DFT results

KRbAl2Te4 [P2/m] by TASK → direction-averaged hole mass m_h (harmonic mean) 1.190 mₑ
AlAsSiS [P3m1, #156] by r2SCAN+D3(BJ) → direction-averaged hole mass m_h (harmonic mean) 0.496 mₑ
Mg2Zn2CdS5 (magnesium zinc cadmium sulfide) [Cm, #8] by DFT (PBEsol) → direction-averaged hole mass m_h (harmonic mean) 0.665 mₑ, arithmetic mean of the Voigt and Reuss shear moduli 22.94 GPa, Young's modulus E in the Hill approximation 61.63 GPa, maximum phonon frequency at Γ (simulation cell) 362.6 cm⁻¹, enthalpy of mixing ΔH_mix from the Imm2 end members Mg2Zn3S5 and Mg2Cd3S5 3.721 meV atom⁻¹, ν_H 0.343
K2TlPO4 [I-42m] by mBJ (remark: doubtful) → direction-averaged hole mass m_h (harmonic mean) 2.241 mₑ
Ba3CdSn2O8 (barium cadmium tin oxide) [Pm, #6] by r2SCAN+D3(BJ) → direction-averaged hole mass m_h (harmonic mean) 2.264 mₑ
NaLi3Te2 (sodium lithium telluride) [P-4m2, #115] by DFT (PBEsol) → direction-averaged hole mass m_h (harmonic mean) 0.527 mₑ, arithmetic mean of the Voigt and Reuss shear moduli 13.74 GPa, Young's modulus E in the Hill approximation 34.86 GPa, elastic stiffness constant C11 45.44 GPa, elastic stiffness constant C12 13.62 GPa
Tl3TaTe4 (thallium tantalum telluride) [I-43m, #217] by WC (remark: doubtful) → direction-averaged hole mass m_h (harmonic mean) 0.491 mₑ
Na3NbS2Se2 [Fmm2, #42] by DFT-LDA → direction-averaged hole mass m_h (harmonic mean) 0.669 mₑ